{"formula": "Mg₃ZnSeS₃", "sg": "Amm2, No. 38", "xc": "r2SCAN meta-GGA", "remark": "doubtful: it includes the strain energy of another functional's geometry", "energy of mixing from Mg3ZnS4 and Mg3ZnSe4 in the Cmmm structure [meV/atom]": 15.31}